Computed values

## Ba$_6$Sb$_3$O [#36]
r2SCAN+rVV10 results
N(E$_F$) with SOC: 0.25 per eV per atom

## IrIn [#12]
r2SCAN results
N(E$_F$) with SOC: 0.53 per eV per atom

## NaTl$_3$Mn$_2$Br$_9$ [#164]
r2SCAN+U+rVV10 results
N(E$_F$) with SOC: 0.13 per eV per atom

## Ca2CrPt7P3 [I-4m2]
r2SCAN results
N(E$_F$) with SOC: 0.40 per eV per atom
E$_{coh}$ with spin-orbit coupling: 5.02 eV/atom

## Sr$_2$Ir$_4$ZnSb$_3$ [#115]
r2SCAN results
N(E$_F$) with SOC: 0.53 per eV per atom

## HfTi$_2$Pt$_9$ [#123]
r2SCAN results
N(E$_F$) with SOC: 0.15 per eV per atom
E$_{coh}$ with spin-orbit coupling: 6.10 eV/atom

## Nb2MoTe2Se4 [R3m]
r2SCAN+rVV10 results
N(E$_F$) with SOC: 0.37 per eV per atom

## ordered GeTa$_{0.5}$Nb$_{0.5}$S$_2$ [#187]
r2SCAN results
N(E$_F$) with SOC: 0.28 per eV per atom

## VW$_2$Cr [#225]
r2SCAN results
N(E$_F$) with SOC: 0.45 per eV per atom
E$_{coh}$ with spin-orbit coupling: 5.80 eV/atom

## CoAsTe [#31]
r2SCAN results
N(E$_F$) with SOC: 0.16 per eV per atom

## Zr$_4$Pd$_3$Au [#6]
r2SCAN results
N(E$_F$) with SOC: 0.91 per eV per atom

## TiInBi [#70]
r2SCAN results
N(E$_F$) with SOC: 0.67 per eV per atom

## LaMg$_2$Au$_2$Sn$_2$ [#166]
r2SCAN results
N(E$_F$) with SOC: 0.28 per eV per atom

## ThNiAl [P-62m]
r2SCAN results
N(E$_F$) with SOC: 0.37 per eV per atom

## In$_4$GaSn [#123]
r2SCAN results
N(E$_F$) with SOC: 0.44 per eV per atom

## Ca3In2Sn3 [Cmcm]
r2SCAN results
N(E$_F$) with SOC: 0.52 per eV per atom

## TlRe$_2$O$_2$F$_6$ [#12]
r2SCAN results
N(E$_F$) with SOC: 0.25 per eV per atom

## RhPt$_3$ [#47]
r2SCAN results
N(E$_F$) with SOC: 1.28 per eV per atom
E$_{coh}$ with spin-orbit coupling: 5.20 eV/atom

## Ba$_2$Pt$_2$Zn [#43]
r2SCAN results
N(E$_F$) with SOC: 0.36 per eV per atom

## Li$_4$Ba$_3$Bi$_4$ [#71]
r2SCAN+rVV10 results
N(E$_F$) with SOC: 0.16 per eV per atom

## AcSiBr [#166]
r2SCAN+rVV10 results
N(E$_F$) with SOC: 0.29 per eV per atom

## Pd2AuTe3 [P-3m1]
r2SCAN results
N(E$_F$) with SOC: 0.36 per eV per atom

## TaRhCu2 [I-4m2]
r2SCAN results
N(E$_F$) with SOC: 0.49 per eV per atom
E$_{coh}$ with spin-orbit coupling: 5.35 eV/atom

## Sc$_4$OsGa$_3$ [#123]
r2SCAN results
N(E$_F$) with SOC: 0.34 per eV per atom